Calculated properties

HSE06-D3//r2SCAN+rVV10 gives atomic O adsorbed on a free monolayer of MoSe2 (coverage 0.66 per nm²) (remark: not checked against measurements) an adsorption energy (negative if bound) of -2.29 eV and a ΔE_ads relative to ½ O2(g) of 0.43 eV.
LAK predicts that a Ti3AlC(001)/amorphous HfO2/Ti3AlC(001) MIM structure (remark: one small model of the interface) has an excess Bader electrons on the electrode per unit interface area of -3.08 per nm².
scalar-relativistic LDA predicts that an isolated O⁰–Cr⁰ atom pair (lowest-energy electronic solution found, vs. two non-interacting atoms) (remark: not checked against measurements) has an interaction energy at a separation of 0.125 Å of 9499.2 eV, an interaction energy at a separation of 0.15 Å of 6918.6 eV, an interaction energy at a separation of 0.2 Å of 3964.4 eV, an interaction energy at a separation of 0.25 Å of 2450.5 eV, an interaction energy at a separation of 0.3 Å of 1616.7 eV and an interaction energy at a separation of 0.35 Å of 1125.7 eV.
binary-encounter-Bethe (BEB) theory on Hartree-Fock orbitals with an ωB97M-V threshold predicts that gaseous Sn(SH)2 (name: bis(sulfanyl)tin) (remark: not checked against measurements) has a maximum of the total ionization cross section σ_ion(E) for electron collisions of 12.4 Å² and an electron kinetic energy at the ionisation cross-section peak (E_peak) of 56 eV.
ωB97X-D3(BJ) predicts that gaseous Si(NMe2)2(OMe) (name: bis(dimethylamido)(methoxo)silicon) has a central atom–ligand distance d(Si–N) of 1.720 Å, a r(Si-O) of 1.662 Å, an angle N-Si-N of 109 deg, a θ_min(N–Si–O) of 103 deg and a maximum N–Si–O valence angle of 114 deg.
HSE06 ΔSCF on r2SCAN+rVV10 geometries predicts that an O atom (in C2H7OSi; bonded to H and Si, and to Al of the surface) of reacted SiMe3(OH) (split into C2H7OSi (on Al and O) and CH3 (on Al)) on clean (0001)-oriented α-Al2O3 surface (adsorbate coverage of 0.73 per nm²) (remark: not checked against measurements; other products may be lower) has a core-level O 1s binding-energy shift (relative to O bonded to H and Si in gaseous SiMe3(OH)) of 1.09 eV.
DFT (r2SCAN) gives a suspended 1.04 nm diameter [110]-oriented nanowire of cubic wolfram (W) (Im-3m, no. 229) (periodic cell containing 24 atoms) (remark: magnetic here, unlike the bulk, perhaps spuriously) a density of states at the Fermi level of 0.714 states/(eV atom).
r2SCAN+rVV10 gives Co(CO)3(NO) on an amorphous SiO2 film surface with [OH] = 4.1 nm⁻² (0.69 intact molecules per nm²) (remark: one small patch, and a learned potential made the glass; the surface is metastable, as it has a lower form) a surface deformation energy of 0.02 eV, an adsorbate deformation energy of 0.05 eV, an adsorbate-surface interaction energy E_int at the adsorbed geometry of -0.78 eV and a ΔEc,nl on adsorption (nonlocal dispersion term) of -0.48 eV.
CCSD(T)//ωB97X-D3(BJ) predicts that the process ZnHI(g) + e⁻ → ZnI(g) + H⁺(g) + 2e⁻ (remark: not checked against measurements) has a thermochemical onset at 0 K of 16.87 eV.
ωB97X-D3(BJ) gives the gas-phase ligand exchange TaF5 + BCl3 → TaClF4 + BCl2F a Ta–F bond distance (reacting bond, first reactant) of 1.85 Å, a Mayer bond index for the Ta-F bond that reacts in the first reactant of 1.07, an atomic charge of Ta in the first reactant from Hirshfeld population analysis of 1.04 e, a second reactant's reacting B–Cl bond length of 1.74 Å, a Mayer's bond order for the reacting boron-chlorine bond in the second-listed reactant of 1.33 and a net atomic charge of B in the second reactant from Hirshfeld analysis of 0.16 e.
DFT (r2SCAN) predicts that a Ga atom (bonded to 5 O; 3.98 Å from the defect) at interstitial H (charge -1; as H on metal; nearest metals In at 1.8 Å, In at 2.9 Å, Zn at 3.3 Å, In at 3.4 Å and Zn at 3.5 Å) in low-density amorphous InGaZnO4 (5.24 g/cm³) (remark: such values missed their lab check; a learned potential made the glass; usually not the lowest form at this charge) has a ⁷¹Ga NMR quadrupolar coupling parameter C_Q of 9.2 MHz and a ηQ of 0.59.
DFT (PBEsol) gives Ce-substituted anatase TiO2 (2 Ce on Ti sites per 8 formula units) (one SQS supercell relaxed to zero stress, P-1 symmetry) (remark: not checked against measurements; the anatase cell is partly reconstructed) a lowest optical phonon frequency at q = 0 (24-atom cell, no non-analytic correction) of 45 1/cm and a highest long-wavelength optical phonon frequency (24-atom cell, no longitudinal-transverse splitting) of 804 1/cm.
PBE0-D3(BJ) gives the gas-phase reaction Ir(EtCp)(cod) + H2O → Ir(OH)(cod) + EtCpH (cod: 1,5-cyclooctadiene) (remark: not checked against measurements; the saddle lies below the separated products; the barrier from the reactants' complex may be much higher) a one-step activation enthalpy at 298 K relative to the separated reactants of 115.3 kJ/mol and an entropy of activation at 298 K and 1 bar (elementary step, from separated reactants) of -156 J/(mol K).
a collision-limit estimate on PBE0-D3(BJ) with Lindemann falloff predicts that the gas-phase reaction SiF2 → SiF + F (remark: not checked against measurements) has an upper-limit log10 k (k in s⁻¹) at 300 °C with 100 Pa of N2 as bath gas of -46.3.
transition-state theory on rev-vdW-DF2//r2SCAN+rVV10 gives the reaction [C5H7O2]* + Ru(tmm)(CO)3 → [C5H7O2]Ru(tmm)(CO)2* + CO (Ru(tmm)(CO)3 = tricarbonyl(trimethylenemethane)ruthenium) at a full inhibitor layer of acetylacetone (enol) (bound by Hacac → C5H7O2* + ½ H2; 2.4 per nm²) on Pt(111) (clean surface) (10 Pa gas pressure, 1.67 nm² cell) (remark: not checked against measurements; an unconfirmed saddle; with estimated vibrations) an Ea(from adsorbed state, 250 °C) in the Arrhenius rate law of 1.77 eV, a log k (base 10, k in s⁻¹) for the surface reaction from the adsorbed state at 250 °C of -5.3, a log10 of the backward rate constant (s⁻¹) at 250 °C of 9.0 and a lg of the reactive collision probability at the surface at 250 °C of -18.5.
r2SCAN ΔSCF on HSE06 geometries gives the mean line of the regular Zn atoms inside the amorphous InGaZnO4 in a stack of bilayer model 2 of a-SiO2 on top of a-InGaZnO4 (remark: one small model of the interface) a Zn 2p3/2 core-level binding energy referenced to the a-InGaZnO4 VBM (calibrated against one experimental line) of 1019.67 eV.
ωB97M(2) with measured sublimation enthalpies and rev-vdW-DF2's formation energy of the solid gives the reaction 1/2 [CoCl2]2(g) + 8 SiH2Cl2(g) → CoSi2(s) + 6 SiHCl3(g) + 5 H2(g) (remark: the same calculation in ωB97M-V missed its lab check) a ΔrH(298 K) of -3.74 eV.
DFT (r2SCAN) predicts that orthorhombic Pb5 Sc6 (Ibam, no. 72) (axis convention c < a < b) has a lattice parameter a of 8.954 Å, a cell parameter along the b axis of 19.363 Å and a c-axis lattice parameter of 6.235 Å.
r2SCAN+rVV10//rev-vdW-DF2 predicts that Ru(10-15) with adsorbed cyclo-CH2CH2CH2CHCH (remark: the same calculation in rev-vdW-DF2 missed its lab check) has an adsorption energy E_ads (negative = bound) of -2.29 eV and an E_f (vs. CH4(g), H2(g)) of 3.13 eV.
HSE06 ΔSCF on r2SCAN geometries predicts that a vacancy of O in HfZrO4 (Pc) (polar orthorhombic phase, Hf and Zr in alternate (001) planes, charge -2, on the O site with 2 Hf at 2.13 to 2.25 Å and 2 Zr at 2.13 to 2.26 Å, atom: Zr with 6 O at 2.09 to 2.51 Å, 2.0 Å from the defect) (remark: such values missed their lab check, which had only other elements; less sure, as charge may have moved towards the hole) has a Zr 3d core-level binding energy shift from the defect-free crystal of -3.02 eV.
r2SCAN+rVV10//rev-vdW-DF2 predicts that the reaction TiBr4* + SiCl3* → TiBr3* + SiBrCl3* on Si-terminated C49-TiSi2(021) (axes a < c < b) (remark: the same calculation in rev-vdW-DF2 missed its lab check; the path may rise further; only an estimate, as no saddle converged; further bonds break past the saddle; the top lies below the separated reactants or products) has an ETS − EIS, with the reactants adsorbed separately as the initial state of -0.05 eV.
LC-ωPBE-D3(BJ)/SMD//B3LYP-D4 gives the aqueous reaction Si(NH2)3(N(SiH3)2) + H2O → Si(OH)(NH2)3 + SiH3(NHSiH3) (undissociated molecules at 1 mol/L in pure water, no explicit solvent) (remark: checked against only a few measurements) a Gibbs free energy of reaction at 25 °C of -33.3 kJ/mol.
rev-vdW-DF2//r2SCAN+rVV10 gives the reaction O-H* + Hf(NMe2)4 → O-Hf(NMe2)3* + HNMe2 (Hf(NMe2)4 = tetrakis(dimethylamido)hafnium) at a full inhibitor layer of 3-hexyne (bound by hexyne + H* → C6H11*; 2.5 per nm²) on a-HfO2 with an OH site density of 6.7 sites/nm² (1.19 nm² supercell) (remark: not checked against measurements; a surface atom is drawn up, over an unknown barrier; an unconfirmed saddle; one patch of a glass that a learned potential made; the top may be a constrained point on the way into the layer) an apparent barrier (transition state vs. separated reactants) of 1.02 eV, a barrier height measured from the adsorbed state of 1.69 eV and a shift of the transition-state energy by the inhibitor, inhibited less uninhibited surface, each at its best site of 2.68 eV.
r2SCAN+rVV10 gives the etch step CF4(g) → CF3 (on 1 Si) + F (on 1 Si) (CF4 breaking its C-F bond) on clean p(2×2)-reconstructed Si(100) surface with buckled dimers (1.18 nm² surface cell) a ZPVE correction to the activation barrier from the adsorbed state of -0.05 eV, a ZPE correction to the transition-state energy (vs. separated reactants) of -0.04 eV, a ZPE correction to E_ads before reaction of 0.01 eV and a zero-point correction to ΔEr, infinitely separated reactants to product of -0.01 eV.
LAK on r2SCAN geometries gives a Ga atom (bonded to 4 O; 3.45 Å from the defect) at an O vacancy holding one H (charge +1; as H on metal; the missing O was bonded to 1 In, 1 Ga and 2 Zn; nearest metals Ga at 1.8 Å, Zn at 1.9 Å, In at 2.4 Å, Zn at 2.6 Å and Ga at 3.6 Å) in amorphous 1:3:2 indium-gallium-zinc oxide (remark: such values missed their lab check; a learned potential made the glass) a ⁷¹Ga NMR quadrupolar coupling parameter C_Q of 19.8 MHz.
r2SCAN+rVV10 predicts that the reaction BuSH → SBu* + H* (by S-H scission; BuSH = butanethiol) on Cu(110) (clean surface) (1.08 nm² supercell) (remark: this method missed its lab check on barriers) has a barrier height measured from the adsorbed state of 0.27 eV and an apparent barrier (transition state vs. separated reactants) of -1.11 eV.
ωB97M-V/SMD//B3LYP-D4 with 12 explicit outer waters predicts that the reaction [Pd(C6H5N3)(H2O)3]²⁺ ⇌ [Pd(C6H4N3)(H2O)3]⁺ + H⁺ in aqueous solution (ligand, in any protonation state: benzotriazole) (remark: this method missed its lab check; the method's mean absolute error on like measurements is 1.6 log units) has an ionisation constant pKa at 25 °C of 4.4 and a standard Gibbs free energy change for the reaction at 25 °C of 25.2 kJ/mol.
r2SCAN+rVV10 gives zinc-doped Hf0.5Zr0.5O2 in the polar Pca2_1 phase, Zn on 3.12% of cation sites with compensating V_O on 1.56% of O sites ((111) film, in-plane biaxial strain -2%, a single quasi-random Zr16Hf15ZnO63 configuration) a crystallographic density of 8.240 g cm⁻³ and an effective IR-active phonon frequency of 315 1/cm.
PBE0-D3(BJ)//ωB97X-D3(BJ) predicts that the gas-phase dissociation NbO(OMe)2 → Nb(OMe)2 + O (remark: not checked against measurements) has a bond dissociation energy D_0 of 6.97 eV.
ωB97M-V/SMD//B3LYP-D4 with no outer waters gives the aqueous conversion of [TiO(H2O)5]²⁺ (octahedral, singlet) to [Ti(OH)2(H2O)4]²⁺ (octahedral, singlet) (balanced by liquid water) (remark: not checked against measurements) a standard Gibbs energy difference (products − reactants) at 25 °C of 10.5 kJ/mol.
DFT (r2SCAN) gives an O atom (neighbours Zn at 1.91 Å (which has 4 O), Zn at 1.93 Å (4 O), Zn at 2.02 Å (3 O), Zn at 2.14 Å (3 O); 2.83 Å from the defect) at an O vacancy (charge 0; the missing O was bonded to 4 Zn; nearest metals Zn at 1.7 Å, Zn at 1.9 Å, Zn at 1.9 Å, Zn at 3.0 Å and In at 3.4 Å) in amorphous 1:1:4 indium-gallium-zinc oxide (remark: not checked against measurements; a learned potential made the glass; with the core hole its sign may differ) an initial-state O 1s binding energy relative to the average for oxygen in the defect-free film of -0.25 eV and an initial-state contribution to the O 1s binding energy shift, referenced to the same atom with no defect present of -0.24 eV.
r2SCAN with HSE06 band edges gives Ga on C's site in 4H-SiC (P63mc) (on the 2b site with 4 Si neighbours at a mean 1.88 Å) (remark: such peaks were too low in GaN; this method missed its lab check on levels) an emission peak energy for radiative hole capture in charge state -1 of 1.46 eV.